First-principles data

An indium–oxygen divacancy (V$_{\mathrm{In}}$–V$_{\mathrm{O}}$) in monoclinic InGaZnO$_{4}$ (IGZO) [P2/m, no. 10] (Ga and Zn ordered in rows, charge 0, spin 1/2, on the In site with 6 O at a mean 2.19 Å and the O site with 3 In and 1 Zn at a mean 2.12 Å, about Cs symmetry, nucleus: In with 6 O at 2.12 to 2.28 Å, 3.99 Å from the atom with the most spin, mean of 2 alike) was studied in r2SCAN on HSE06 geometries (remark: the isotropic part lacks core polarization), where its ¹¹⁵In isotropic hyperfine constant equals -8.32 MHz and its anisotropic ¹¹⁵In hyperfine interaction constant b (A∥ = a + 2b) equals 0.21 MHz.
Within DD-PBE0 on HSE06 geometries, a pair made of substitutional Zn on the In site and a H interstitial (Zn$_{\mathrm{In}}$–H$_{\mathrm{i}}$) in c-indium(III) oxide (charge +1, spin 1/2, on the In site with 6 O at a mean 2.19 Å, about C1 symmetry, nucleus: In with 6 O at 2.14 to 2.21 Å, 2.16 Å from the atom with the most spin) (remark: the isotropic part lacks core polarization) is found to have a ¹¹⁵In isotropic hyperfine constant of -121 MHz and an anisotropic ¹¹⁵In hyperfine interaction constant b (A∥ = a + 2b) of -3.31 MHz.